B2O3 in P3_2, trigonal was studied in HSE06, where its net magnetic moment μ equals 0.00 μ_B/atom.

MnKF4 in R-3, rhombohedral was studied in GGA-PBE, where its E_form equals -2.62 eV atom⁻¹.

TaRu3C in Pm-3m was studied in GGA-PBE, where its net magnetic moment μ equals 0.00 μ_B/atom.

CrHgF6 in R-3, rhombohedral (bands: r2scan, kelvin: 600) was studied in r2SCAN+DMFT on the frontier bands at 600 K, paramagnetic, where its paramagnetic DMFT energy gap in a low-energy model of the frontier bands equals 3.7 eV, its screened local moment along a single axis in paramagnetic frontier-band DMFT equals 2 μ_B and its instantaneous local magnetic moment along one axis from DMFT on the frontier bands equals 2 μ_B.

Within r2SCAN+rVV10, BeHBr in P2_1/c, monoclinic is found to have an average volume per atom of 17.6 Å^3/atom.

PbSrF6 in R-3, rhombohedral was studied in HSE06, where its calculated minimum direct band gap equals 5.87 eV.

Within DD-r2SCANH with spin-orbit coupling, Bi3O3(OH)F2 in P1 is found to have a calculated band gap of 4.69 eV.

ReCsF6 in R-3m, rhombohedral was studied in GGA-PBE, where its largest site-resolved magnetic moment equals 0.92 μ_B, its saturation magnetization equals 0.14 T, its spin polarization ratio at the Fermi energy (absolute value) equals 100 % and its energy of the lowest non-ferromagnetic order relative to the ferromagnetic state equals 2 meV per magnetic atom.

Within r²SCAN, Sn2LiP2 in P-3m1, trigonal is found to have a net magnetic moment μ of 0.00 μ_B/atom.

Within r2SCAN+U, NiLaO3 in R-3c, rhombohedral is found to have a largest site-resolved magnetic moment of 1.24 μ_B and a spin polarization ratio at the Fermi energy (absolute value) of 100 %.

PtGdSb in P-62m, hexagonal was studied in GGA-PBE, where its density equals 11.39 g/cm³, its energy relative to the most stable decomposition products equals 151 meV per atom, its E_coh equals 5.00 eV atom⁻¹ and its N(EF) equals 0.54 per eV per atom.

Within r²SCAN, CsF3 in I-42d, tetragonal (non-spin-polarized) is found to have a density of 2.96 g/cm³ and an E_coh of 2.34 eV atom⁻¹.